Computed values

Crystal  Symmetry  System  Method  Result
MnZrO3  R3c  -2% biaxial strain in the (0001) plane  MACE-MPA-0 (machine-learned potential)  total energy per atom referenced to zero strain 9.191 meV per atom; average in-plane stress (tensile positive) -5.618 GPa
Hf3N8Si3  Pm  -  DFT-PBEsol  average electron effective mass 0.68 mₑ